{"formula": "non-crystalline In-Ga oxide of metal composition In:Ga = 1:2", "case": "O atom (of a hydroxyl; neighbours Ga at 1.85 Å (which has 4 O), In at 2.35 Å (6 O), In at 2.49 Å (6 O); H at 1.013 Å; 1.01 Å from the defect) at interstitial H (charge +1; as a hydroxyl; nearest metals Ga at 2.4 Å, In at 2.8 Å, Ga at 2.8 Å, In at 3.0 Å and Ga at 3.1 Å), broadening width 1 eV, energies corrected to reproduce the experimental peak in ZnO", "xc": "r²SCAN with a full core hole", "remark": "such values missed their lab check; a learned potential made the glass", "oxygen K-edge photoabsorption onset (defined by σ reaching 0.25 Mb) [eV]": 533.39, "center of mass of the O K-edge XAS spectrum between 528 and 548 eV [eV]": 539.54, "E_peak (O K-edge XAS, peak 1 of 5) [eV]": 535.4, "absorption peak position E_peak at the O K edge (peak 2 of 5) [eV]": 538.0, "E_peak (O K-edge absorption, peak 3 of 5) [eV]": 540.0, "location of the 4th of 5 maxima in the O K-edge absorption cross-section [eV]": 542.7}
{"formula": "ZrSiO4", "sg": "I41/amd", "case": "vacancy of Zr, charge -1, spin 1/2, about C1 symmetry", "xc": "HSE06 hybrid DFT", "remark": "this charge is never the stable one; the state is in doubt", "total spin population on the O atoms [electrons]": 1.01, "total spin population on the Si atoms [electrons]": -0.01, "total spin population on the Zr atoms [electrons]": -0.01}
{"formula": "α-cristobalite SiO₂(101) surface with 2.4 OSi(CH3)3 and 2.4 OH groups per nm²", "case": "C atom (in a molecule with no bond to the surface; bonded to 2 H, N and C; one of 4 alike) of intact adsorbed Hf(NEtMe)4, surface coverage 0.61 nm⁻²", "xc": "HSE06 ΔSCF on r²SCAN+rVV10 geometries", "remark": "not checked against measurements; one of several forms of this termination", "C 1s CLS relative to C bonded to 2 H, one N and one C in an isolated Hf(NEtMe)4 molecule [eV]": -0.65}
{"formula": "stepped Si(001)-(2×1) with rebonded SB steps, H-terminated except at the reaction site", "case": "reaction Br* + H* → HBr(g) (recombinative desorption) at the two atoms of the upper terrace's last dimer (Si-Br and Ge-H), in-plane supercell area 4.73 nm²", "xc": "HSE06-D3(BJ)//r²SCAN+rVV10 with a ωB97M-V cluster correction", "remark": "r2SCAN+rVV10 missed its lab check on barriers; a lower path may exist; no saddle was found", "barrier height [eV]": 2.82}
{"formula": "aminated monoclinic HfO₂(001) slab with 3.8 NH₂ and 3.8 OH per nm², both in bridge sites", "case": "surface Hf atom (bonded to 5 O and N, and to O of the adsorbate; 1.2 Å below the adsorbate-free surface's top heavy atom) beside intact adsorbed HCOOH, surface coverage 0.95 nm⁻²", "xc": "HSE06 ΔSCF on r²SCAN+rVV10 geometries", "remark": "its lab check passed, but had no case like this; the surface is metastable, as it has a lower form; at best metastable, as a reacted form is lower; less sure for a transition metal in a compound", "Hf 4f7/2 binding energy shift relative to the substrate peak [eV]": -0.08}
{"formula": "amorphous In-Zn oxide (In:Zn = 5:1)", "case": "In atom (bonded to 6 O; to 5 O without the defect; 3.65 Å from the defect) at an O vacancy (charge +2; the missing O was bonded to 4 In; nearest metals In at 1.8 Å, In at 2.4 Å, In at 2.9 Å, In at 3.0 Å and Zn at 3.2 Å)", "xc": "r2SCAN meta-GGA", "remark": "not checked against measurements; a learned potential made the glass; without the cell's charged background, about 0.2 eV higher per unit of positive charge; with the core hole its sign may differ", "ΔEB(In 1s, initial state) with respect to the pristine-film In average [eV]": -0.04, "In 1s BE shift (initial state only, same atom, defective minus pristine) [eV]": -0.20}
{"formula": "gas-phase reaction Mn(CF3)(CO)5 → Mn(CO)5 + CF3", "xc": "a collision-limit estimate on CCSD(T)//PBE0-D3(BJ)", "remark": "not checked against measurements; a large T1 diagnostic", "maximum possible log10 k∞ at 200 °C, k∞ in s⁻¹": -8.8, "maximum possible log10 k∞ at 300 °C, k∞ in s⁻¹": -3.9, "maximum possible log10 k∞ at 400 °C, k∞ in s⁻¹": -0.4}
{"formula": "As vacancy carrying 2 added F near the interface of an Al₂O₃ layer on Ga-terminated GaAs(001)", "case": "interface 1 (cation-terminated upper (001) face of GaAs under Al₂O₃), 1.7 Å into GaAs", "xc": "HISS", "remark": "one site in one model; the defect moves or rebonds away from this site; not checked against measurements", "Eb relative to 2 isolated F atoms (Eb > 0 if bound), EF at the conduction band minimum of GaAs [eV]": 9.20}
{"formula": "H₂* → 2 H* on Si-terminated CoSi₂(111) at 9.9 Cl nm⁻² precoverage", "case": "slab cell with a surface area of 1.12 nm²", "xc": "RPBE//rev-vdW-DF2", "remark": "the layer has a lower arrangement that the search missed; the barrier may be too high, as the path starts above the reactants' lowest state; the surface itself rearranges; counts from the reactant's rearranged layer; the top may be too high, as its layer is in a higher form than the reactant's; may include a further rebuilding of the surface; DFT didn't follow the whole path", "transition-state energy relative to the gas-phase reactant [eV]": 2.07}
{"formula": "bilayer of GaSe-type GaInS2 (S-In-Ga-S from the bottom) on PtSe2 with its upper layer shifted 5/6 of the cell's long diagonal from AbC CaaC stacking", "case": "labels start at the bottom plane, anions in upper case, common lattice imposed by strain, AbC AbbA falls at 1/3", "xc": "r²SCAN+rVV10", "remark": "not checked against measurements", "energy relative to AbC AbbA stacking [meV per unit cell]": 43.69, "interlayer distance between facing atomic planes [Å]": 3.491, "potential step (top vacuum minus bottom vacuum) [mV]": 428.0}
{"formula": "gas-phase protolytic ligand exchange between NbF₅ and CH₃C(O)OH forming Nb(CH₃C(O)O)F₄ and HF", "xc": "PBE0-D3(BJ)//ωB97X-D3(BJ)", "remark": "the same calculation in ωB97M-V missed its lab check on transition metals' reaction enthalpies", "ΔrH(298 K) [kJ/mol]": -1.7}
{"formula": "HF-mediated oxidation of the Si-H linkage of cluster Si(GeH₃)₃-H (SiGe model) by peracetic acid in H2O", "case": "3 more explicit waters, c(etchant) = 1 mol/L, etchant preassembled, oxidation in one step", "xc": "LC-ωPBE-D3(BJ)/SMD//B3LYP-D4", "remark": "this method missed its lab check", "free energy of the pre-reaction complex with respect to the isolated reactants at 25 °C [kJ/mol]": 12.1, "GTS − ΣG(isolated reactants) (25 °C, Si-O and H-O formed, Si-H and O-O cleaved, 4 H transferred) [kJ/mol]": 155.4, "Gibbs energy ΔG of the post-reactive complex relative to the reactants at infinite separation (25 °C) [kJ/mol]": -389.2}